CCSD(T)-corrected RPA+rSE//r2SCAN+rVV10 gives SiMe3(NMe2) adsorbed on α-cristobalite SiO2(101) with 2.4 OSiMe3 and 2.4 OH per nm² (non-dissociative adsorption, θ = 0.61 nm⁻²) (remark: not checked against measurements; one of several forms of this termination) an adsorption energy (negative if bound) of -0.50 eV.
HSE06 ΔSCF predicts that an O atom (bonded to 2 Si at 1.59 to 1.66 Å with an angle of 134°; 3.4 Å from the defect's centre; 1.5 Å into the amorphous SiO2 from the interface) at a Ge dangling bond (backed by two Si and one Ge) (charge -1; 0.3 Å into the Si0.5Ge0.5 from the interface) in a stack of SiO2 film on a relaxed Si0.5Ge0.5(001) substrate (remark: atoms' shifts narrowly missed their lab check; one small model of the interface; the alloy is an ordered stand-in) has a XPS binding-energy shift of O 1s from the same atom's defect-free value of -0.79 eV.
scalar-relativistic Hartree-Fock predicts that an isolated system of one neutral chromium atom and one neutral iodine atom (head-on impact, CM-frame energies, lowest electronic state obtained) (remark: not checked against measurements) has a distance of closest approach at 1 eV of 2.047 Å, a distance of closest approach at 3 eV of 1.938 Å, a distance of closest approach at 10 eV of 1.718 Å, a distance of closest approach at 30 eV of 1.452 Å, a distance of closest approach at 100 eV of 1.148 Å and a distance of closest approach at 300 eV of 0.878 Å.
ωB97M-V//ωB97X-D3(BJ) predicts that the reaction AlCl3(g) + SiHCl3(g) → Al(SiCl3)Cl2(g) + HCl(g) (remark: not checked against measurements) has an enthalpy of reaction at 298 K of 149.8 kJ/mol, a Gibbs free energy of reaction at 100 °C and 1 bar of 152.2 kJ/mol, a Gibbs free energy of reaction at 200 °C and 1 bar of 153.9 kJ/mol, a Gibbs free energy of reaction at 300 °C and 1 bar of 155.6 kJ/mol and a Gibbs free energy of reaction at 400 °C and 1 bar of 157.4 kJ/mol.